Calculated properties

## TaV2Ir3Rh3Co3 (P-1)
SevenNet-l3i5 (machine-learned potential) results
vt (polycrystal): 2.705 km s⁻¹
Debye temperature from elastic constants: 378.5 K

## BaAgHgGa₃ (P6₃/mmc)
PET-MAD-S 1.6 (machine-learned potential) results
vt (polycrystal): 1.542 km s⁻¹
Debye temperature from elastic constants: 181.4 K

## CuAuO2 (P21/m)
r2SCAN+D3(BJ) results
average volume per atom: 12.8 Å3/atom

## Cu₄Ge₂Se₅S (P1)
DFT (LDA) results
remark: doubtful: it includes the strain energy of another functional's geometry
formation energy: -0.24 eV per atom

## In₇P₆As (Imm2), P-site Ge (GeP) (site 3 of 3), sublattice concentration 1/12
DFT-r2SCAN results
remark: doubtful
theoretical maximum bandgap in the neighbourhood of the Fermi energy: 0.504 eV

## AuInTe2 (P21), (100) surface, 13.7 Å film
DFT-r2SCAN results
E_vac − E_CBM: 4.68 eV

## TiHfZrTaSe₈ (P2/m)
DFT (LDA) results
DOS within ~0.4 eV of EF: 0.396 states/eV per atom

## MgMnAu2, (110) film, about 9 Å thick, with Cd for the outermost Mg
DFT-r2SCAN results
remark: doubtful
spin polarisation near the Fermi level: -18.03 %

## (010)-oriented Mg₂CdTe₃ surface (Cc), 6.8-Å-thick slab
HISS results
remark: doubtful: it includes the strain energy of another functional's geometry
surface energy γ: 0.35 J/m^2

## (010)-oriented YSc₂CuAl₃Ge₂ surface (Amm2), 17.7-Å-thick slab
DFT-PBEsol results
DOS within ~0.2 eV of EF: 0.470 states/eV per atom

## SnSe (I4/mmm), (110) surface, 9.1 Å film
DFT-HSE06 results
theoretical band gap Eg: 0.64 eV
observed: bulk SnSe (phase not stated): band gap = 0.9 eV (indirect, bulk)

## (010)-oriented Ge₂Si₂C surface (Cm), 3.6-Å-thick slab
DFT-HSE06 results
theoretical band gap Eg: 1.21 eV

## (110)-oriented Ta₅Cu surface (C2/m), 9.6-Å-thick slab
DFT-PBEsol results
DOS within ~0.2 eV of EF: 0.904 states/eV per atom

## MoPt₄ (I4/mmm)
DFT-PBEsol results
theoretical band gap Eg: 0.00 eV

## (10-10)-oriented NbV₅ surface (P-3m1), 3.7-Å-thick slab
AM05 results
E_vac − EF: 3.53 eV

## CuCoGaO₄ (Imma), Co-site Ni (NiCo), sublattice concentration 1/4
DFT-r2SCAN results
remark: not the ground state; doubtful
substitutional energy: 0.69 eV